Q: What does PBEsol on HSE06 geometries give for a Si–Bi defect pair (Siᵢ–Bi_Si) in Si (charge 0, spin 1/2, about Cs symmetry, nucleus: Si with 4 Si at 2.29 to 2.45 Å and 1 Bi at 3.06 Å, part of the defect, 3.06 Å from the atom with the most spin)?
A: The net spin on the atom (in its Voronoi cell) is 0.048 electrons.

Task: estimate the HSE06 hybrid DFT result for Si on Hf's site next to interstitial N in monoclinic HfO2 (P21/c) (charge +2, spin 1/2, about C1 symmetry, nucleus: Hf with 7 O at 1.99 to 2.26 Å, 3.2 Å from the atom with the most spin).
Answer: net spin on the atom (in its Voronoi cell) 0.003 electrons and net d spin on the atom (in its PAW sphere) 0.001 electrons